Simulation summary

| crystal | space group | theory | result |
|---|---|---|---|
| CdAlSbTe | R3m | HSE06+D3 | ΔE<sub>f</sub> -0.3 eV atom⁻¹ |
| BeHgTe2 | I-42d, No. 122 | HSEsol | calculated E<sub>g</sub> 1.9 eV |